1. Si(OMe)4 adsorbed on bare Cu(111), coverage 1.14 per nm², intact: rev-vdW-DF2 (remark: the same calculation in r2SCAN+rVV10 missed its lab check) adsorption energy (negative if bound) -0.73 eV
2. (110) MgF$_2$, reaction Mg* + F* + Ga(NMe2)3(g) → Mg(NMe2)* + GaF(NMe2)2(g) at a top Mg atom (originally bonded to 5 F), 1.58 nm² cell: r2SCAN+rVV10 (remark: not checked against measurements) reaction energy of the ligand's uptake 1.76 eV